With r²SCAN, we obtain for NaNb3O8 (space group Cm) an electronic contribution to the dielectric constant of 4.84, a lowest zone-centre optical mode frequency of 47 cm-1, an ω_max(Γ) with LO–TO splitting of 982 cm-1 and an average frequency ω_avg of the polar lattice vibrations of 81 cm-1.